Simulation summary

With PBEsol on rescaled r²SCAN geometries, we obtain for an unsupported 1.12-nm-thick nanosheet with (110) faces, made of cubic trimolybdenum silicide in Pm3̄n (13 atomic layers, both faces Si-terminated) (remark: not checked against measurements) an excess energy over the bulk crystal (0 K, surplus atoms referred to diamond Si) of 0.292 eV/atom and an excess energy per nominal surface area (0 K, surplus atoms referred to diamond Si) of 1.82 J/m².
Calculations on a free-standing 0.81 nm diameter [100] nanowire of Al3Zr in I4/mmm (D023 structure, 12 atoms per repeat, as Al9Zr3) with r2SCAN (remark: not checked against measurements; magnetic here, unlike the bulk, perhaps spuriously) yield an excess energy over the bulk crystal (0 K) of 1.068 eV/atom and an excess energy per nominal surface area (0 K) of 2.02 J/m².
With PBEsol on rescaled r²SCAN geometries, we obtain for a free-standing 0.76 nm diameter [001] nanowire of Ni2Si in Pnma (30 atoms per repeat, as Ni20Si10) (remark: not checked against measurements) an excess energy over the bulk crystal (0 K) of 0.840 eV/atom and an excess energy per nominal surface area (0 K) of 2.41 J/m².
With RPBE on rescaled r²SCAN geometries, we obtain for an unsupported 1.16-nm-thick nanosheet with (110) faces, made of cubic Al₂Sc in Fd3̄m (9 atomic layers, both faces Al-terminated) (remark: not checked against measurements) an excess energy over the bulk crystal (0 K, surplus atoms referred to Al metal) of 0.241 eV/atom and an excess energy per nominal surface area (0 K, surplus atoms referred to Al metal) of 1.21 J/m².
With r2SCAN, we obtain for an unsupported 1.11-nm-thick nanosheet with (001) faces, made of tetragonal Al₃Hf in I4/mmm (D022 structure, 5 atomic layers, both faces Al-terminated) (remark: not checked against measurements) an excess energy over the bulk crystal (0 K, surplus atoms referred to Al metal) of 0.264 eV/atom and an excess energy per nominal surface area (0 K, surplus atoms referred to Al metal) of 1.38 J/m².
With RPBE on rescaled r²SCAN geometries, we obtain for an unsupported 0.22-nm-thick nanosheet with (110) faces, made of tetragonal Os₂Al₃ in I4/mmm (1 atomic layer) (remark: not checked against measurements) an excess energy over the bulk crystal (0 K) of 1.586 eV/atom and an excess energy per nominal surface area (0 K) of 1.99 J/m².
With PBEsol on rescaled r²SCAN geometries, we obtain for an unsupported 0.73-nm-thick nanosheet with (100) faces, made of cubic osmium monosilicide in Pm3̄m (5 atomic layers, both faces Si-terminated) (remark: not checked against measurements) an excess energy over the bulk crystal (0 K, surplus atoms referred to diamond Si) of 0.474 eV/atom and an excess energy per nominal surface area (0 K, surplus atoms referred to diamond Si) of 2.20 J/m².
Calculations on a freestanding [110]-oriented nanowire, 1.01 nm in diameter, of cubic ScAl in Pm3̄m (20 atoms per repeat, as Al10Sc10) with PBEsol on rescaled r²SCAN geometries (remark: not checked against measurements) yield an excess energy over the bulk crystal (0 K) of 0.782 eV/atom and an excess energy per nominal surface area (0 K) of 1.68 J/m².